Computed values

F atom elimination from SeO$_2$F$_2$ upon gas-phase electron capture to leave the SeO$_2$F⁻ anion; B2GP-PLYP-D3(BJ)//ωB97X-D3(BJ) (remark: not checked against measurements); thermochemical reaction threshold ΔE(0 K): -1.10 eV
gas-phase ion-pair formation e⁻ + Co(allyl)(CO) → Co(allyl)⁻ + CO⁺ + e⁻; B2GP-PLYP-D3(BJ)//ωB97X-D3(BJ) (remark: not checked against measurements; the double hybrid and the other functionals disagree; a ground state's spin is unsure; an electronic state is unsure); thermochemical reaction threshold ΔE(0 K): 16.06 eV
gas-phase dissociative electron attachment e⁻ + tBu → Me2C=CH2 + H⁻, parent molecule: tert-butyl radical; B2GP-PLYP-D3(BJ)//ωB97X-D3(BJ) (remark: not checked against measurements); thermochemical reaction threshold ΔE(0 K): 0.97 eV
dissociative electron capture by gaseous CH$_3$CHF$_2$ to give CHF$_2$CH$_2$ + H⁻, parent molecule: 1,1-difluoroethane; ωB97M-V//ωB97X-D3(BJ) (remark: not checked against measurements); thermochemical reaction threshold ΔE(0 K): 3.68 eV
Br atom elimination from MoClBr$_2$ upon gas-phase electron capture to leave the MoClBr⁻ anion; PBE0-D3(BJ)//ωB97X-D3(BJ) (remark: not checked against measurements); thermochemical reaction threshold ΔE(0 K): 0.85 eV
gas-phase dissociative ionization e⁻ + Zn(allyl)Me → ZnMe⁺ + allyl + 2 e⁻; r²SCAN-D4//ωB97X-D3(BJ) (remark: not checked against measurements); thermochemical reaction threshold ΔE(0 K): 9.64 eV
the gas-phase dissociative ionization e⁻ + SnOCl → SnCl⁺ + O + 2 e⁻; r²SCAN-D4//ωB97X-D3(BJ) (remark: not checked against measurements); thermochemical reaction threshold ΔE(0 K): 10.81 eV
dissociative electron ionisation of an isolated CFBrI$_2$ molecule giving neutral CBrI$_2$, F⁺ and 2 outgoing electrons; PBE0-D3(BJ)//ωB97X-D3(BJ); thermochemical reaction threshold ΔE(0 K): 21.58 eV
dissociative electron ionisation of an isolated MoI$_2$ molecule giving neutral MoI, I⁺ and 2 outgoing electrons; PBE0-D3(BJ)//ωB97X-D3(BJ) (remark: not checked against measurements; includes a large, rough spin-orbit shift); thermochemical reaction threshold ΔE(0 K): 12.94 eV
gas-phase dissociative ionization e⁻ + GeMe3Cl → GeMe2Cl⁺ + CH3 + 2 e⁻; CCSD(T)//ωB97X-D3(BJ) (remark: not checked against measurements); thermochemical reaction threshold ΔE(0 K): 10.41 eV
dissociative electron ionisation of an isolated MnF$_2$ molecule giving neutral MnF, F⁺ and 2 outgoing electrons; r²SCAN-D4//ωB97X-D3(BJ) (remark: not checked against measurements); thermochemical reaction threshold ΔE(0 K): 23.07 eV
dissociative electron capture by gaseous CF$_2$BrI to give CFBrI + F⁻; ωB97M-V//ωB97X-D3(BJ) (remark: not checked against measurements); thermochemical reaction threshold ΔE(0 K): 1.50 eV
gas-phase dissociative ionization e⁻ + BEtCl → BCl⁺ + C2H5 + 2 e⁻; CCSD(T)//ωB97X-D3(BJ) (remark: not checked against measurements); thermochemical reaction threshold ΔE(0 K): 12.47 eV
the gas-phase dissociative ionization e⁻ + CFBr → CF⁺ + Br + 2 e⁻; PBE0-D3(BJ)//ωB97X-D3(BJ); thermochemical reaction threshold ΔE(0 K): 12.15 eV
Br atom elimination from SbFBr upon gas-phase electron capture to leave the SbF⁻ anion; CCSD(T)//ωB97X-D3(BJ) (remark: not checked against measurements); thermochemical reaction threshold ΔE(0 K): 1.44 eV
OH⁺ + Si(OH)$_3$ + 2e⁻ fragmentation channel of gas-phase Si(OH)$_4$ under electron impact; PBE0-D3(BJ)//ωB97X-D3(BJ) (remark: not checked against measurements); thermochemical reaction threshold ΔE(0 K): 18.58 eV
gas-phase dissociative ionization e⁻ + ZnMe(hmds) → Zn(hmds) + CH3⁺ + 2 e⁻, hmds: bis(trimethylsilyl)amido; B2GP-PLYP-D3(BJ)//ωB97X-D3(BJ) (remark: not checked against measurements); thermochemical reaction threshold ΔE(0 K): 12.98 eV
the gas-phase dissociative ionization e⁻ + SbH2(OEt) → SbH(OEt) + H⁺ + 2 e⁻; r²SCAN-D4//ωB97X-D3(BJ) (remark: not checked against measurements); thermochemical reaction threshold ΔE(0 K): 16.28 eV
gas-phase dissociative ionization e⁻ + SnH3(iPr) → SnH2(iPr)⁺ + H + 2 e⁻; CCSD(T)//ωB97X-D3(BJ) (remark: not checked against measurements); thermochemical reaction threshold ΔE(0 K): 10.17 eV
reaction ZrOI₂(g) + e⁻ → ZrI₂⁺(g) + O⁻(g) + e⁻; CCSD(T)//ωB97X-D3(BJ) (remark: not checked against measurements); thermochemical reaction threshold ΔE(0 K): 13.36 eV
dissociative electron ionisation of an isolated TiH$_2$ molecule giving neutral TiH, H⁺ and 2 outgoing electrons; ωB97M-V//ωB97X-D3(BJ) (remark: not checked against measurements); thermochemical reaction threshold ΔE(0 K): 16.20 eV
gas-phase dissociative ionization e⁻ + SnMe3(OH) → SnMe2(OH)⁺ + CH3 + 2 e⁻; ωB97M-V//ωB97X-D3(BJ) (remark: not checked against measurements); thermochemical reaction threshold ΔE(0 K): 9.55 eV
gas-phase dissociative ionization e⁻ + MgCl(SMe) → MgCl + SMe⁺ + 2 e⁻; PBE0-D3(BJ)//ωB97X-D3(BJ) (remark: not checked against measurements); thermochemical reaction threshold ΔE(0 K): 12.15 eV
the gas-phase dissociative ionization e⁻ + RhCp(OH2) → RhCp⁺ + H2O + 2 e⁻; B2GP-PLYP-D3(BJ)//ωB97X-D3(BJ) (remark: not checked against measurements); thermochemical reaction threshold ΔE(0 K): 7.00 eV
the gas-phase dissociative electron attachment e⁻ + Hf(MeCp)(NMe2) → Hf(MeCp) + NMe2⁻; r²SCAN-D4//ωB97X-D3(BJ) (remark: not checked against measurements; a ground state's spin is unsure); thermochemical reaction threshold ΔE(0 K): 3.34 eV
gas-phase dissociative ionization e⁻ + SiF(OMe)3 → SiF(OMe)2⁺ + OCH3 + 2 e⁻; B2GP-PLYP-D3(BJ)//ωB97X-D3(BJ) (remark: not checked against measurements); thermochemical reaction threshold ΔE(0 K): 12.12 eV
the gas-phase dissociative electron attachment e⁻ + SnF4(NMe3) → SnF3(NMe3) + F⁻; ωB97M-V//ωB97X-D3(BJ) (remark: not checked against measurements); thermochemical reaction threshold ΔE(0 K): 1.45 eV
the gas-phase dissociative electron attachment e⁻ + Hf(MeCp)(NMe2)2 → Hf(NMe2)2⁻ + MeCp; PBE0-D3(BJ)//ωB97X-D3(BJ) (remark: not checked against measurements); thermochemical reaction threshold ΔE(0 K): 4.09 eV
the gas-phase dissociative ionization e⁻ + AlH2(tBu) → AlH2⁺ + tBu + 2 e⁻; CCSD(T)//ωB97X-D3(BJ) (remark: not checked against measurements); thermochemical reaction threshold ΔE(0 K): 10.05 eV
electron-impact ion-pair formation of N⁺ and S⁻ from gas-phase NS; r²SCAN-D4//ωB97X-D3(BJ) (remark: not checked against measurements); thermochemical reaction threshold ΔE(0 K): 17.49 eV
gas-phase dissociative electron attachment e⁻ + SeMe(NCO) → SeMe + NCO⁻; PBE0-D3(BJ)//ωB97X-D3(BJ) (remark: not checked against measurements); thermochemical reaction threshold ΔE(0 K): -0.78 eV
gas-phase ion-pair formation e⁻ + HfEtCl3 → HfEtCl2⁺ (rearranged) + Cl⁻ + e⁻; CCSD(T)//ωB97X-D3(BJ) (remark: not checked against measurements); thermochemical reaction threshold ΔE(0 K): 8.65 eV